Computed values

Q: What does PBE give for NiBe$_3$(100) surface in Pm-3m, #221 (NM calculation)?
A: The E$_{surf}$ is 2.25 J m-2.

Q: What does r2SCAN give for CsCl-type osmium monosilicide(100) surface?
A: The E$_{surf}$ is 2.01 J m-2.

Task: estimate the r2SCAN+rVV10 result for the (001) surface of NaTh4Ni4 in Pmmn.
Answer: E$_{surf}$ 0.28 J m-2

Q: What does r2SCAN give for the (015) surface of PdAgAu in Imm2?
A: The E$_{surf}$ is 1.21 J m-2.

Task: estimate the r2SCAN result for LaIrSi$_2$(021) surface in Cmcm, #63.
Answer: E$_{surf}$ 1.46 J m-2

Task: estimate the r2SCAN+rVV10 result for Ca$_3$La$_8$N$_9$H$_2$(201) surface in C2/m, #12.
Answer: E$_{surf}$ 0.91 J m-2

Q: What does r2SCAN give for LiPN$_2$(210) surface in Pna2$_1$, #33 (remark: may be polar)?
A: The E$_{surf}$ is 2.34 J m-2.

Q: What does r2SCAN+rVV10 give for LaRhSb(100) surface in Pnma, #62?
A: The E$_{surf}$ is 1.21 J m-2.

Task: estimate the r2SCAN+rVV10 result for fluorite thoria(111) surface.
Answer: E$_{surf}$ 1.17 J m-2

Task: estimate the r2SCAN result for BaPdHg(0001) surface in P6$_3$/mmc, #194.
Answer: E$_{surf}$ 0.70 J m-2

Task: estimate the r2SCAN result for the (211) surface plane of TlMgF$_3$ (thallium magnesium fluoride) in Pm-3m, #221.
Answer: E$_{surf}$ 0.58 J m-2

Task: estimate the r2SCAN+rVV10 result for BaBeS$_2$(001) surface in C2/c, #15.
Answer: E$_{surf}$ 0.58 J m-2